Calculated properties

A neutral native Pd interstitial in half-Heusler YPdSb (24-atom cell, from the pure elements) was studied in LAK (remark: doubtful: it includes the strain energy of another functional's geometry), where its ΔEf equals 0.7 eV.

Within DFT (r2SCAN), a neutral C vacancy in Nb2CN [R-3m] (28-atom cell, from the pure elements) is found to have a ΔEf of 1.2 eV.